Li1 Pd2 Zr1 (P63/mmc, #194) was studied in HSE06, where its lowest ω_opt(Γ) (< 0 if imaginary) equals 77.28 cm⁻¹.

As1 Ga8 In4 P1 Sb10 (Cm, #8) was studied in PET-OMAD-S (machine-learned potential), where its lowest ω_opt(Γ) (< 0 if imaginary) equals 22.45 cm⁻¹.

Within PET-OMAD-S (machine-learned potential), Ba3 S1 Se2 (Immm, #71) is found to have a lowest ω_opt(Γ) (< 0 if imaginary) of 65.67 cm⁻¹.

CH3SiNO (Pnma) (at 4 GPa) was studied in MACE-MPA-0+D3(BJ) (machine-learned potential), where its lowest ω_opt(Γ) (< 0 if imaginary) equals 71.97 cm⁻¹.

N4 Sc3 Ti2 (R-3m, #166) was studied in PBEsol, where its lowest ω_opt(Γ) (< 0 if imaginary) equals 97.01 cm⁻¹.

As1 Au3 Bi2 H3 La3 (R3, #146) was studied in PET-MAD-S 1.6 (machine-learned potential), where its lowest ω_opt(Γ) (< 0 if imaginary) equals 37.27 cm⁻¹.

Within MACE-MPA-0 (machine-learned potential), Ag1 Cd1 Hg1 S4 Si1 (I-4, #82) (remark: doubtful: it relaxed to a cell whose proportions differ from the given one's by over 8%) is found to have a lowest ω_opt(Γ) (< 0 if imaginary) of 27.06 cm⁻¹.

ordered In0.5Al0.5P0.5Sb0.5 (P21/m, #11) was studied in PBEsol, where its lowest ω_opt(Γ) (< 0 if imaginary) equals 23.53 cm⁻¹.

Within PBEsol, C2 Ca1 (I4/mmm, #139) is found to have a lowest ω_opt(Γ) (< 0 if imaginary) of 233.7 cm⁻¹, an average high-frequency dielectric constant of 4.184, a directionally averaged long-wavelength refractive index of 2.046 and a linear birefringence (e-ray index minus o-ray index) of 0.282. In experiments on it, the refractive index is 1.75 (tetragonal, at 589 nm, single value) and the size of the birefringence is 0.05 (at 589 nm).

Within PBEsol, Cu3 Rh1 Sc4 (P4/mmm, #123) is found to have a lowest ω_opt(Γ) (< 0 if imaginary) of 76.22 cm⁻¹.

P1 Pd6 Te2 (I4mm, #107) was studied in PET-MAD-S 1.6 (machine-learned potential), where its lowest ω_opt(Γ) (< 0 if imaginary) equals -91.44 cm⁻¹.

ordered In0.8Al0.2As0.6Sb0.4 (Imm2, #44) was studied in PBEsol, where its lowest ω_opt(Γ) (< 0 if imaginary) equals 32.79 cm⁻¹.

Al2 Co1 Fe1 Mn2 Ni2 (P-4m2, #115) was studied in PBEsol, where its lowest ω_opt(Γ) (< 0 if imaginary) equals 138.6 cm⁻¹.

Al2 Ge1 Ru2 Ta1 (I4/mmm, #139) was studied in PBEsol, where its lowest ω_opt(Γ) (< 0 if imaginary) equals 67.03 cm⁻¹.

Within PET-OMat-S (machine-learned potential), Ni5O8 (F-43m) is found to have a lowest ω_opt(Γ) (< 0 if imaginary) of -197.5 cm⁻¹.

Within HSE06, Cu1 Si1 Zr1 (P63/mmc, #194) is found to have a lowest ω_opt(Γ) (< 0 if imaginary) of 104.9 cm⁻¹.

Within HSE12s, Mo1 Ni7 (P-6m2, #187) is found to have a lowest ω_opt(Γ) (< 0 if imaginary) of 87.67 cm⁻¹.

Within HSE06, ScCrC2 (P4/nmm) is found to have a lowest ω_opt(Γ) (< 0 if imaginary) of 118.8 cm⁻¹.

Within EAM (force field), Au2 Cu1 Ta1 (P4/mmm, #123) (remark: doubtful: it relaxed to a cell whose proportions differ from the given one's by over 8%) is found to have a lowest ω_opt(Γ) (< 0 if imaginary) of 75.76 cm⁻¹.

Within PET-OMat-S+D3(BJ) (machine-learned potential), Ge3 Ni1 Pt2 Zr3 (P3m1, #156) is found to have a lowest ω_opt(Γ) (< 0 if imaginary) of 67.22 cm⁻¹.

Hf1 O6 Pt1 Sr2 (Fm-3m, #225) was studied in MACE-MPA-0 (machine-learned potential), where its lowest ω_opt(Γ) (< 0 if imaginary) equals -129.2 cm⁻¹.

Within PBEsol, Pb2 Pt2 Zn1 (P-3m1, #164) is found to have a lowest ω_opt(Γ) (< 0 if imaginary) of 64.40 cm⁻¹.

Co2 Ni1 Pt3 (P3m1, #156) was studied in EAM (force field), where its lowest ω_opt(Γ) (< 0 if imaginary) equals 42.56 cm⁻¹.

Co1 In2 Ni1 Sb2 (R3m, #160) was studied in MACE-MPA-0 (machine-learned potential), where its lowest ω_opt(Γ) (< 0 if imaginary) equals 71.37 cm⁻¹.

Cu1 Ni1 Rh6 (C2/m, #12) was studied in PBEsol, where its lowest ω_opt(Γ) (< 0 if imaginary) equals 113.9 cm⁻¹.

Within PBEsol, La2Pt5Si2 (P4/mmm) is found to have a lowest ω_opt(Γ) (< 0 if imaginary) of 63.10 cm⁻¹.

F6 In1 Sr1 V1 (P312, #149) was studied in SevenNet-l3i5 (machine-learned potential), where its lowest ω_opt(Γ) (< 0 if imaginary) equals 43.39 cm⁻¹.

ZnTiH6 (Fm-3m) was studied in PBEsol, where its lowest ω_opt(Γ) (< 0 if imaginary) equals -781.2 cm⁻¹.

Mg1 Os2 Ta1 (P4/mmm, #123) was studied in SevenNet-0 (machine-learned potential) (remark: doubtful: it relaxed to a cell whose proportions differ from the given one's by over 8%), where its lowest ω_opt(Γ) (< 0 if imaginary) equals 78.16 cm⁻¹.

Within PBEsol, In2 Ni3 Pd2 (C2/m, #12) is found to have a lowest ω_opt(Γ) (< 0 if imaginary) of 79.24 cm⁻¹.

Within Stillinger-Weber (force field), ordered ZnS0.2Te0.8 (Imm2, #44) is found to have a lowest ω_opt(Γ) (< 0 if imaginary) of 53.20 cm⁻¹.

Ba1 Cr1 Ni1 O5 Y1 (P4mm, #99) was studied in PET-OMat-S (machine-learned potential), where its lowest ω_opt(Γ) (< 0 if imaginary) equals 93.57 cm⁻¹.